Simulation summary

Q: What does HSE06@PBE give for orthorhombic PbZrO$_3$ (lead zirconium oxide) (Amm2)?
A: The calculated bandgap is 3.68 eV.

Q: What does r2SCAN meta-GGA give for monoclinic Hf$_5$NbN$_6$ (P2/m)?
A: The calculated bandgap is 0.00 eV.

Q: What does LDA (VWN) give for orthorhombic Ge$_3$HfO$_8$ (Immm) (uniaxial strain ∥ [010]: -1.5%)?
A: The calculated bandgap is 1.66 eV.

Task: estimate the DFT (PBEsol) result for TaN (P-62m).
Answer: calculated bandgap 0.00 eV
Experimentally, it has a band gap of 0 eV (ε, hexagonal, a metal, no gap).

Task: estimate the DFT (PBEsol) result for rhombohedral CaRu$_2$HfO$_6$ (R32) (at the lattice parameters of CaAl$_2$HfO$_6$).
Answer: calculated bandgap 0.00 eV

Q: What does WC give for tetragonal Ag$_2$CoSn (P4/nmm) (sheared by +1.2% between the [001] and [110] axes)?
A: The calculated bandgap is 0.00 eV.

Q: What does DFT (PBE) give for tetragonal BiMnO$_2$S (P4mm)?
A: The calculated bandgap is 0.00 eV.

Q: What does DFT (PBE) give for PbCd3Se2Te2 (Pm) (-0.8% biaxial strain in the (010) plane)?
A: The calculated bandgap is 0.97 eV.

Task: estimate the PBE0@PBE result for monoclinic HfZr$_3$O$_8$ (C2/m) (uniaxial strain ∥ [010]: -4.5%).
Answer: calculated bandgap 6.19 eV

Q: What does HSE06@PBE give for Pb2Sn2S3Se (Pm) (remark: doubtful: the step to a band edge, which was taken from another method's bands, may not hold here)?
A: The calculated bandgap is 0.00 eV.

Task: estimate the rev-vdW-DF2 result for h-BN (P63/mmc) (+2.4% uniaxial strain along [11-20], other dimensions held).
Answer: calculated bandgap 3.37 eV
Experiment gives unstrained BN (hexagonal, P63/mmc) a band gap of 5.9 eV (direct).

Task: estimate the optB88-vdW result for rhombohedral Mg$_5$Zn$_2$O$_7$ (R$\bar{3}$m) (uniaxial strain ∥ [11$\bar{2}$0]: -1.5%).
Answer: calculated bandgap 3.42 eV

Task: estimate the GW (G₀W₀@PBE) result for rhombohedral GaAlSb$_2$ (R3m) (at 0.5 GPa).
Answer: calculated bandgap 0.74 eV

Q: What does rSCAN give for FeSi-type OsSi (P213)?
A: The calculated bandgap is 0.62 eV.
Experiment gives it a band gap of 0.34 eV (direct).

Task: estimate the DFT (PBE) result for CoNi3Si4 (Pmc21).
Answer: calculated bandgap 0.00 eV

Task: estimate the r2SCAN+D3(BJ)-ATM result for rhombohedral LiCa$_3$MgB$_3$N$_6$ (R$\bar{3}$m).
Answer: calculated bandgap 2.62 eV